With rev-vdW-DF2, we obtain for MoS₂Se₂Ta (P6̄m2, no. 187) ((0001) in-plane biaxial strain of +2.4%) (remark: without LO-TO splitting) a maximum zone-center phonon frequency (no LO-TO splitting) of 385 cm⁻¹.
Calculations on Ge₃Si₅ (Cm, no. 8) (+1.5% [100] uniaxial strain, lateral dimensions fixed) with GFN1-xTB (tight binding) (remark: without LO-TO splitting) yield a maximum zone-center phonon frequency (no LO-TO splitting) of 431 cm⁻¹.